Computed values

r2SCAN meta-GGA gives RbCrSe₂ (R3m, No. 160) a formation enthalpy of -1.1 eV/atom.
r2SCAN meta-GGA predicts that AgGaB4S8 (C2) has a theoretical energy band gap of 0.8 eV.
r2SCAN meta-GGA gives KCu2F5 (I4/mmm) a D_calc of 4.15 g/cm3 and an energy of cohesion of 3.74 eV/atom.
QSGW with the vertex gives NaBeAs (P6₃/mmc, No. 194) a fundamental gap from vertex-corrected quasiparticle self-consistent GW of 2.64 eV and a minimum direct band gap from QSGW with vertex corrections of 2.81 eV.